SnCaSSe (Pmm2, No. 25) by DFT-PBEsol (remark: without LO-TO splitting) => top zone-centre optical mode 202 cm^-1
intermetallic TaRu5Al4 (P4/mmm, No. 123) by PET-OMat-S (machine-learned potential) (remark: without LO-TO splitting) => top zone-centre optical mode 344 cm^-1
intermetallic ScHf2Pt3 (P4/mmm, No. 123) by HISS (remark: without LO-TO splitting) => top zone-centre optical mode 226 cm^-1
ZrHfS2Se2 (C2/m, No. 12) by r2SCAN+rVV10 (remark: without LO-TO splitting) => top zone-centre optical mode 310 cm^-1
In3B3AlAs7 (R3m, No. 160) by MACE-MPA-0 (machine-learned potential) (remark: without LO-TO splitting) => top zone-centre optical mode 489 cm^-1
strontium rhodium iron boride SrRhFeB2 (I-4m2, No. 119) by DFT-HSE06 (remark: doubtful: a missing or small moment may come from starting with too little spin, or none; without LO-TO splitting) => top zone-centre optical mode 693 cm^-1
intermetallic Au2AgZn (P4/mmm, No. 123) by WC (remark: without LO-TO splitting) => top zone-centre optical mode 196 cm^-1
SnZnAu2Se3S (Cm, No. 8) by PET-MAD-S 1.6 (machine-learned potential) (remark: without LO-TO splitting) => top zone-centre optical mode 336 cm^-1
gallium aluminum nitride GaAl2N3 (P-3m1, No. 164), at 12 GPa by DFT-r2SCAN (remark: without LO-TO splitting) => top zone-centre optical mode 832 cm^-1
CdLi2SiSeTe3 (Cm, No. 8) by DFT-PBEsol (remark: without LO-TO splitting) => top zone-centre optical mode 400 cm^-1
atokite (SnPd3), (110) in-plane biaxial strain of +1% by DFT-r2SCAN (remark: without LO-TO splitting) => top zone-centre optical mode 198 cm^-1
stannite SnHgCu2Se4 by PET-OMat-S (machine-learned potential) (remark: without LO-TO splitting) => top zone-centre optical mode 213 cm^-1